| Crystal | Symmetry | Case | Functional | Remark | Surface energy σ [J/m^2] | experiment |
|---|---|---|---|---|---|---|
| δ-Al3Ni2 | P-3m1 | (0001) surface, 4.9 Å film | EAM (force field) | - | 1.37 | - |
| lanthanum yttrium oxide(11-20) slab | P3m1, trigonal | 5.7 Å thin film | CHGNet 0.3.0 (machine-learned potential) | - | 0.97 | - |
| Ta2N | P-31m | (10-10) surface, 4.6 Å film | CHGNet 0.3.0 (machine-learned potential) | - | 1.73 | - |
| OsRhAl2 | Fm-3m | (110) surface, 16.9 Å film | PET-OMat-S (machine-learned potential) | - | 2.18 | - |
| scheelite-type CaMoO4 | I41/a | (001) surface, 11.6 Å film | MS2 | doubtful: it includes the strain energy of another functional's geometry | 0.51 | - |
| B1 scandium nitride(001) slab | - | 18.1 Å thin film | PBE | - | 1.18 | - |
| CuPt-ordered GaP₀.₅As₀.₅(11-20) slab | - | 8.0 Å thin film | PET-MAD-S 1.6 (machine-learned potential) | - | 0.74 | - |
| face-centered cubic gold(111) slab | - | 16.8 Å thin film | CHGNet 0.3.0 (machine-learned potential) | - | 0.36 | Au (Fm-3m): mean surface energy 1.41 J/m² (at melting point, in vacuum, zero creep) |
| Sc₅AlN₆(100) slab | C2/m, monoclinic | 14.1 Å thin film | PBE | - | 2.58 | - |
| wurtzite GaSb | P63mc | (11-20) surface, 6.5 Å film | PET-OMat-S+D3(BJ) (machine-learned potential) | - | 0.63 | - |
| TiTaSiGe(100) slab | Pmmn, orthorhombic | 3.6 Å thin film | r2SCAN | doubtful: it includes the strain energy of another functional's geometry | 1.78 | - |
| 3R-AgRhO₂(11-20) slab | - | 4.7 Å thin film | MACE-MPA-0 (machine-learned potential) | - | 1.11 | - |
| wurtzite cadmium telluride(10-10) slab | - | 12.1 Å thin film | LDA | doubtful: it includes the strain energy of another functional's geometry | 0.29 | - |
| WMo₆(110) slab | C2/m, monoclinic | 8.7 Å thin film | PET-OMat-S (machine-learned potential) | - | 2.99 | - |
| osbornite (titanium nitride) | - | (110) surface, 5.9 Å thin film | LDA | - | 3.30 | - |
| LaAgO₂(11-20) slab | R-3m, rhombohedral | 7.7 Å thin film | PBE | - | 0.63 | - |